Pt2HgTe3 [P-3m1]; r2SCAN+rVV10; E_f -0.40 eV/atom
CaTiO2 [P-6m2]; r2SCAN+U; bulk modulus B 118 GPa
CuNi2Sr2 [P-3m1]; r2SCAN meta-GGA; E_f -0.05 eV/atom
Ta5RhO14 [P2/c]; r2SCAN+rVV10; E_f -2.81 eV/atom
Mn2GeAs3 [Imm2]; r2SCAN, quasi-harmonic to first order; average linear CTE at 300 K (r2SCAN) 2.9 ×10⁻⁶ K⁻¹; average linear thermal expansion coefficient from 300 to 1000 K calculated with r2SCAN 3.5 ×10⁻⁶ K⁻¹; Grüneisen γ (300 K, r²SCAN) 0.30; thermal pressure coefficient αK_T at 300 K calculated with r²SCAN 0.50 MPa/K
LiCuB3N3I2 [P2]; r2SCAN+rVV10 with independent particles and HSE06's gap, where absorption reaches 1 per μm; photon energy at which the absorption coefficient reaches 1 μm⁻¹ 4.28 eV
IrSiP [Pmn21], (101) surface; r2SCAN meta-GGA; surface energy σ 1.55 J/m²
InGeSiP [R3m]; r2SCAN+rVV10; net spin moment 0.00 μB per atom